Computed values

- cubic diamond (C), Cr<sub>C</sub> defect, charge -1, 1 unpaired electron, no free-carrier scattering: HSE06 (partly with r2SCAN force constants) + T-matrix and Boltzmann transport (remark: the same calculation in r2SCAN missed its lab check on dopants that give free carriers; leaves out scattering by the defect's spin or reorientation; rough, as its electronic state depends on the k-points) defect concentration for a 10% reduction in lattice thermal conductivity at 300 K 1.4e+18 cm^-3, defect concentration for a 50% reduction in lattice thermal conductivity at 300 K 2.1e+19 cm^-3
- zinc-blende GeSi in F-43m, W on Si's site, ordered model, charge -1, 1 unpaired electron, no free-carrier scattering: HSE06 (partly with r2SCAN force constants) + T-matrix and Boltzmann transport (remark: the same calculation in r2SCAN missed its lab check on dopants that give free carriers; leaves out scattering by the defect's spin or reorientation; from a small supercell, whose images affect the defect strongly; the real, disordered material conducts heat much less well; the force constants are rough) defect concentration for a 10% reduction in lattice thermal conductivity at 300 K 9.3e+17 cm^-3, defect concentration for a 50% reduction in lattice thermal conductivity at 300 K 2e+19 cm^-3